First-principles data

We ran HSE06 on Ni2 Sc1 Ti1 (P4/mmm) (remark: doubtful: it includes the strain energy of another functional's geometry) and found that its energy of formation is -0.41 eV/atom.
We ran PET-OMAD-S+D3(BJ) (machine-learned potential) on Bi2Sb2S3Se3 (R3m) and found that its energy of formation is -0.36 eV/atom.